DFT-LDA gives MgHg3STe3 in Pmm2 (remark: doubtful: it includes the strain energy of another functional's geometry) a formation energy of -0.39 eV/atom.

MACE-MPA-0 (machine-learned potential) predicts that Cu5Cd2Al in I4/mmm has a formation energy of -0.04 eV/atom.

GGA-PBEsol gives ZrPb in Cmcm a formation energy of -0.16 eV/atom.

MS2 predicts that HfZrO4 in Cmmm has a formation energy of -3.63 eV/atom.